Simulation summary

We ran DFT-r2SCAN on O interstitial near SiO$_2$ on polar-face 4H-SiC (0.6 Å into the amorphous SiO2 from interface 2, the C face, (000-1), of 4H-SiC against SiO2, bonded to 1 C + 2 Si at charge +2, bonded to 2 Si at charge -2) (remark: one site in one model; one charge is only metastable; the same calculation in HSE06 missed its lab check) and found that its (+1/0) charge transition level above the VBM of 4H-SiC is -1.19 eV.